1. monoclinic HfO2 (space group P21/c), Ba on Hf's site next to Ta on Hf's site, charge -2, spin 1/2, about C1 symmetry, nucleus: Hf with 7 O at 2.05 to 2.25 Å, 3.49 Å from the atom with the most spin: PBEsol on HSE06 geometries net spin on the atom (in its Voronoi cell) 0.009 electrons
2. TiO2 (titanium dioxide) (space group I41/amd), anatase, shear system (010)[100], all other stress components zero: r2SCAN (remark: past the first instability in r2SCAN) true shear stress (at 38.5% shear strain) 20.8 GPa, true shear stress (at 42% shear strain) 20.7 GPa
3. MgAl2O4 spinel (space group Fd-3m), interstitial Ru: HSE06 (remark: a lower state may be missing; the guest may have taken a host atom's site; less sure for a partly filled d or f shell; a charge may not be stable; an unsure finite-size correction; the carriers may be the host's own; the host's gap may be too narrow; this method missed its lab check) transition level above valence band (+5/+4) 0.16 eV, transition level below conduction band (+5/+4) 7.02 eV
4. adsorbate-free Co (0001) facet, surface Co atom (bonded to 9 Co, and to Ga of the adsorbate; level with the adsorbate-free surface's top heavy atom; one of 3 alike) beside the adsorbed product of the step GaMe3 → GaMe2* + Me*, adsorbed at an areal density of 1.19/nm²: r2SCAN on r2SCAN+rVV10 geometries (remark: the product may have lower forms) Bader charge of Co (ground state) -0.07 e, Bader charge of Co (with the core hole, counting its charge) -0.15 e, local spin moment of Co (ground state) 1.75 μB, local spin moment of Co (with the core hole) 0.44 μB
5. reactant complex of the gas-phase ligand exchange Rh(EtCp)(CO)2 + AlCl3 → RhCl(CO)2 + Al(EtCp)Cl2, spin singlet: PW6B95-D3(BJ)//ωB97X-D3(BJ) (remark: not checked against measurements) enthalpy at 298 K relative to the separated reactants -115.5 kJ/mol
6. amorphous In-Ga-Zn oxide (In:Ga:Zn = 4:1:1), In atom (with a share of the trapped electrons; neighbours O at 2.07, 2.21, 2.21, 2.38 and 2.42 Å; nearest metal Ga at 2.86 Å; 1.81 Å from the defect) at an O vacancy with one H 3.7 Å away (charge -1; as H on metal; the missing O was bonded to 4 In; the metals nearest to the vacant site are Ga at 1.7 Å, In at 1.7 Å, In at 1.8 Å, In at 3.2 Å and Zn at 3.6 Å): r2SCAN (remark: such values missed their lab check, which had only other elements; a learned potential made the glass; it may ionize in a larger cell; metals trap two of the electrons, and in HSE06 such forms are almost never as stable as charge +1; the sign means little, as η is near 1) quadrupole coupling C_Q of ¹¹⁵In -129 MHz, field-gradient asymmetry η 0.99
7. cyclo[CH2CH2CH2CH2CH2] adsorbed on Al/Cu-terminated θ-CuAl2(101): detailed balance with unit sticking on r2SCAN+rVV10//rev-vdW-DF2 (remark: the same calculation in rev-vdW-DF2 missed its lab check on binding energies) log10 of the desorption rate constant in s⁻¹ (200 °C) 11.9, log10 of the desorption rate constant in s⁻¹ (300 °C) 12.5, log10 of the desorption rate constant in s⁻¹ (400 °C) 12.8
8. substitutional Ge on the Ni site in amorphous Ni55W45, site average: PBEsol on r2SCAN geometries (remark: not checked against measurements; a learned potential made the glass) substitution energy (against bulk Ge and bulk Ni) -0.37 eV